Task: estimate the rev-vdW-DF2 result for one Ag atom on free-standing monolayer 1H-TaS2 with one Ta vacancy (remark: the same calculation in r2SCAN+rVV10 missed its lab check).
Answer: binding energy (at its deepest site, against the free atom, positive if bound) 3.70 eV, energy relative to the free atom (at the transition state for passing through) -2.71 eV, energy relative to bulk Ag (at its deepest site) -0.94 eV, energy relative to bulk Ag (at the transition state for passing through) 0.05 eV, energy relative to an adatom on the pristine sheet (at its deepest site) -1.67 eV and energy relative to an adatom on the pristine sheet (at the transition state for passing through) -0.69 eV

Q: What does rev-vdW-DF2 give for substitutional O at the Ru site 4.2 Å below the Ru/Si-terminated (110) surface of CsCl-type RuSi (optimized geometry has O off its nominal site)?
A: The height of O above the clean surface's top atoms is -4.89 Å, the displacement of O from the lattice site is 1.12 Å, the distance from O to the nearest Si is 1.77 Å, the distance from O to the nearest Ru is 2.17 Å, the Bader charge of O is -1.50 e and the largest displacement of a host atom is 0.20 Å.

Q: What does DFT (r2SCAN) give for near-interface Si dangling bond (back bonds: 2 N, 1 O) in Si4O5N2 on Si(001) (4.1 Å into the amorphous Si4O5N2 from interface 1, total charge 0, reaction: Si-H + HF → Si-F + H2) (remark: one path at one site in one model; an end point may not be fully relaxed; more than one step, with one saddle converged; the products have a lower arrangement; not checked against measurements)?
A: The reverse barrier is 1.89 eV.

Q: What does LAK on r²SCAN geometries give for an O atom (bonded to 3 In and 1 Zn; 3.13 Å from the defect) at an O vacancy holding two H (charge 0; as two H on metals; the missing O was bonded to 4 In; nearest metals In at 2.1 Å, In at 2.2 Å, In at 2.2 Å, In at 2.3 Å and Zn at 3.5 Å) in amorphous In-Zn oxide (In:Zn = 1:1) (remark: such values missed their lab check; a learned potential made the glass)?
A: The quadrupole coupling C_Q of ¹⁷O is -3.57 MHz.

Q: What does harmonic transition-state theory on RPBE//rev-vdW-DF2 give for the elementary step *SiI → *I + *Si on Cu(111) (remark: the saddle is mainly another motion than the bond's breaking)?
A: The log10 of the forward rate constant in s⁻¹ (200 °C) is 8.6, the log10 of the forward rate constant in s⁻¹ (300 °C) is 9.3, the log10 of the forward rate constant in s⁻¹ (400 °C) is 9.8 and the log10 of the backward rate constant in s⁻¹ (300 °C, per site at unit coverages) is 9.9.

Task: estimate the binary-encounter-Bethe (BEB) theory on Hartree-Fock orbitals with an ωB97M-V threshold result for gaseous BH2I (name: iodoborane) (remark: not checked against measurements).
Answer: total electron-impact ionization cross section at 10 eV 0.0349 Å², total electron-impact ionization cross section at 12 eV 0.699 Å², total electron-impact ionization cross section at 15 eV 2.02 Å², total electron-impact ionization cross section at 20 eV 4.04 Å², total electron-impact ionization cross section at 30 eV 6.44 Å² and total electron-impact ionization cross section at 50 eV 7.84 Å²

Q: What does PBEsol + Boltzmann transport with a constant mean free path give for Heusler Ni2ScAl (geometry optimized at the r²SCAN level) (remark: the same calculation in r2SCAN missed its lab check)?
A: The ordinary weak-field Hall coefficient at 295 K (negative if electron-like) is 1.27 ×10⁻¹⁰ m³/C.

Q: What does DFT (r2SCAN) give for migration of the Cu interstitial in Mo2C [Pbcn] (b > c > a) (remark: not checked against measurements)?
A: The migration barrier (along [001]) is 1.58 eV, the migration barrier (in all three dimensions) is 2.14 eV and the solution energy at the highest saddle (against bulk Cu) is 5.45 eV.

Q: What does r²SCAN+rVV10 give for one H2O molecule in Al3O3N glass (at the minimum-energy site of one simulation cell, centre 2.11 Å from the closest atom of the guest-free glass, closest contact H···O = 1.58 Å) (remark: not checked against measurements; a learned potential made the glass; for the intact gas, which may also react with the glass)?
A: The solution energy (from the free gas, negative if bound) is -0.22 eV and the zero-point correction to the solution energy is 0.14 eV.

Q: What does r²SCAN-D4//ωB97X-D3(BJ) give for the gas-phase dissociative ionization e⁻ + NiCl2(AsH3) → NiCl2 + AsH3⁺ + 2 e⁻ (remark: not checked against measurements)?
A: The thermochemical threshold energy at 0 K is 10.39 eV.

Q: What does CCSD(T)//ωB97X-D3(BJ) give for cleavage of the CFBrI–Br bond in gas-phase CFBr2I (remark: not checked against measurements)?
A: The bond dissociation energy at 0 K is 2.47 eV.

Task: estimate the HSE06+rVV10 on r²SCAN+rVV10 geometries result for one Ir atom on a perfect, vacancy-free 1T-PtS2 ML sheet (freestanding) (remark: not checked against measurements; a trap on the path costs more to leave).
Answer: barrier to pass through the sheet from where it lands 2.09 eV

Task: estimate the PBEsol + Boltzmann transport with electron-phonon scattering result for CaIn [Pm-3m] (remark: the same calculation in r2SCAN missed its lab check on Hall coefficients for a constant mean free path; the lattice has imaginary phonons at 295 K in one or more functionals; the phonons aren't converged).
Answer: ordinary weak-field Hall coefficient at 295 K (negative if electron-like) -1.89 ×10⁻¹⁰ m³/C and phonon-limited Hall mobility at 295 K 9.5 cm²/(V s)

Q: What does r²SCAN with half a core hole give for an O atom (neighbours Ga at 1.89 Å (which has 5 O), Zn at 1.98 Å (4 O), In at 2.11 Å (6 O), Zn at 2.48 Å (6 O)) in non-crystalline In–Ga–Zn oxide with [In]:[Ga]:[Zn] = 1:3:6 (melt-quench model no. 4, without defects, 1 eV smearing, energy calibration from the experimental ZnO peak position) (remark: not checked against measurements; a learned potential made the glass)?
A: The peak cross-section of the O K-edge absorption (1st of 3 peaks) is 1.10 Mb, the peak cross-section of the O K-edge absorption (2nd of 3 peaks) is 1.16 Mb and the peak cross-section of the O K-edge absorption (3rd of 3 peaks) is 0.74 Mb.

Task: estimate the rev-vdW-DF2 result for the reaction NH* + O* → OH* + N* on Mo/N-terminated β-Mo2N(001) (remark: the barrier may be too low, as DFT didn't follow the whole path; a much lower path may exist).
Answer: N-H distance in the transition state (breaking bond) 1.28 Å, H-O distance in the transition state (forming bond) 1.17 Å, magnitude of the transition state's imaginary frequency (rigid slab) 815 cm-1, net Bader charge on the adsorbate in the transition state -1.63 e and zero-point correction to the forward barrier -0.10 eV

Task: estimate the rev-vdW-DF2 result for a cluster of 3 W atoms on a single layer of 1T-HfS2 (most stable cluster geometry obtained, surface reaction not included) (remark: the same calculation in r2SCAN+rVV10 missed its lab check; rests on an intact structure that is metastable against reacting with the surface).
Answer: binding energy per atom against isolated adatoms (positive if bound) 0.26 eV, energy to detach one atom as an isolated adatom 1.43 eV, energy per atom relative to the bulk metal 3.37 eV and binding energy per atom against free atoms (positive if bound) 5.36 eV

Q: What does RPBE give for the Σ65 (810)[001] symmetric tilt grain boundary in fcc Ir (remark: the same calculation in r2SCAN missed its lab check)?
A: The grain boundary energy is 1.717 J/m².

Q: What does PBE0-D3(BJ)/SMD//B3LYP-D4 give for the aqueous cleavage of the Si-Si bond of SiH(OSiH3)2-SiH3 (a cluster model of silicon's native oxide) by HF (3 additional explicit H₂O, etchant at 1 mol L⁻¹, alternative pathway (associative) rather than the lowest found) (remark: this method missed its lab check)?
A: The Gibbs energy barrier at 25 °C (largest rise from the reactants or any minimum reached first) is 91.8 kJ/mol.

Q: What does DFT (r2SCAN) give for interstitial H in amorphous In-Ga oxide (In:Ga = 1:2) (charge +1, as a hydroxyl whose O is bonded to In at 2.22 Å, In at 2.24 Å, In at 2.35 Å, with the next O 1.84 Å from H) (remark: a learned potential made the glass; this method's wavenumbers just missed their lab check)?
A: The harmonic O-H stretch wavenumber is 3355 cm-1, the O-H bond length is 0.984 Å and the Bader charge of H is 0.60 e.

Task: estimate the rev-vdW-DF2 result for the band of the Si-O stretch of OH bonded to Si (mixed with the motion of the slab's own bonds; the lower in wavenumber of 2 such; one mode per cell) at the reacting site before the step O-H* + O-SiMe2(NMe2)* → (O)2SiMe2* + HNMe2 (earlier: SiMe2(NMe2)2 binds at O-H and loses NMe2 as HNMe2) on amorphous SiO2 surface model (OH coverage = 4.1 nm⁻²) (cell area 1.5 nm²) (remark: not checked against measurements; one small patch, and a learned potential made the glass).
Answer: infrared intensity (per cell, field normal to the surface) 8.8 km/mol

Q: What does r²SCAN+rVV10 give for monoclinic (P21/c) ZrO2 with Cr on 12.5% of the cation sites and compensating vacancies on 3.12% of the O sites (stress-free, one quasi-random Zr28Cr4O62 cell) (remark: not checked against measurements)?
A: The shortest edge of the pseudocubic cell is 5.079 Å, the middle edge of the pseudocubic cell is 5.207 Å and the longest edge of the pseudocubic cell is 5.228 Å.

Q: What does HSE06 on r²SCAN+rVV10 geometries give for N substituting for O at the 180° domain wall on (110) in ferroelectric orthorhombic (Pca2_1) Hf0.5Zr0.5O2 (with the tetragonal pattern reversed and the polar layers in register, cations ordered in planes that alternate along c, charge -1, defect at (0.25, 0.75, 0.25) of the non-polar parent's cell, 3-fold O site, one defect per 74 Å² of wall) (remark: not checked against measurements; uncorrected for its images' field, which can attract the wall)?
A: The binding energy to the wall (positive if they attract) is -0.008 eV and the size of its energy difference between the two domains is 0.001 eV.

Q: What does DFT (r2SCAN) give for an O atom (bonded to 1 In and 2 Ga at 1.84 to 2.31 Å) in amorphous In-Ga-Zn oxide (In:Ga:Zn = 2:1:1) (defect-free, quenched sample 5) (remark: such values missed their lab check; a learned potential made the glass)?
A: The quadrupole coupling C_Q of ¹⁷O is 4.32 MHz and the field-gradient asymmetry η is 0.19.

Task: estimate the r²SCAN+rVV10 result for one Mg atom on free-standing graphene with a 555-777 divacancy (adsorption site, 70-atom periodic sheet).
Answer: work function (on the atom's side) 4.47 eV

Task: estimate the transition-state theory on HSE06-D3(BJ)//r²SCAN+rVV10 with a ωB97M-V cluster correction result for the etch step (*N)2(*NH)TiF + HF(g) + H2O(g) → (*N)2TiF2···*NH2 + H2O(g) (HF adding across the Ti-N back bond (to *NH), with H2O as the proton's relay; Ti in place of the reacting Si atom) on β-Si3N4(0001) with 6.0 NH2 and 6.0 NH per nm² (1.50 nm² cell) (remark: r2SCAN+rVV10 missed its lab check on barriers; a lower path may exist).
Answer: log10 of the rate constant of crossing the barrier in s⁻¹ (from the adsorbed state, 25 °C) -1.5, log10 of the rate constant of crossing the barrier in s⁻¹ (from the adsorbed state, 250 °C) 4.4 and log10 of the rate constant of crossing the barrier in s⁻¹ (from the adsorbed state, 600 °C) 7.6

Task: estimate the r²SCAN+rVV10 result for one Na atom on free-standing monolayer 1H-MoTe2 with one Mo vacancy (remark: not checked against measurements; assumes that the spin changes freely).
Answer: barrier to pass through the sheet from where it lands 1.45 eV

Q: What does B3LYP-D4/C-PCM give for the second transition state in the aqueous cleavage of the Si-Cl bond of Si(OSiH3)(OH)2-Cl (a cluster model of SiO2 with leftover Cl) by HF (3 further explicit waters, etchant at 1 mol/L, associative path; at this point: Si-Cl breaks)?
A: The Si-Cl distance (bond to the leaving group) is 2.601 Å and the magnitude of the imaginary frequency is 78 cm-1.

Task: estimate the B2GP-PLYP-D3(BJ)//ωB97X-D3(BJ) result for the gas-phase ion-pair formation e⁻ + BH2(OtBu) → BH2⁻ + OtBu⁺ (rearranged) + e⁻ (remark: not checked against measurements; a ground state's spin is unsure).
Answer: thermochemical threshold energy at 0 K 11.66 eV

Q: What does PBE0-D3(BJ)/SMD//B3LYP-D4 with 12 explicit outer waters give for the displacement of 2 H2O from [Ni(H2O)6]²⁺(aq) by C2H7NO(aq) to form [Ni(C2H7NO)(H2O)4]²⁺(aq) (ligand, in any protonation state: ethanolamine) (remark: the same calculation in ωB97M-V/SMD missed its lab check; the method's mean absolute error on like measurements is 2.2 log units)?
A: The log10 of the binding constant at 25 °C is 7.8.

Task: estimate the DFT (r2SCAN) result for an O atom (bonded to 1 In, 1 Ga and 1 Zn; 3.23 Å from the defect) at interstitial H (charge -1; as H on metal; nearest metals In at 1.8 Å, Ga at 3.0 Å, Ga at 3.0 Å, In at 3.0 Å and Zn at 3.1 Å) in low-density amorphous InGaZnO4 (4.75 g/cm³) (remark: not checked against measurements; a learned potential made the glass; usually not the lowest form at this charge; without the cell's charged background, about 0.2 eV higher per unit of positive charge; with the core hole its sign may differ).
Answer: initial-state O 1s binding-energy shift (relative to its element's mean in the defect-free film) -0.31 eV and initial-state O 1s binding-energy shift (relative to the same atom without the defect) -0.57 eV

Q: What does ωB97M-V//ωB97X-D3(BJ) give for the gas-phase dissociative ionization e⁻ + As2 → As⁺ + As + 2 e⁻ (parent molecule: diarsenic) (remark: an atom's spin-orbit lowering may be too small)?
A: The thermochemical threshold energy at 0 K is 13.24 eV.

Task: estimate the ωB97M-V//ωB97X-D3(BJ) result for gaseous La(SH)2⁻ (singlet, anion of: bis(sulfanyl)lanthanum) (remark: a ground state's spin is unsure).
Answer: electronic energy of the triplet relative to the singlet 0.48 eV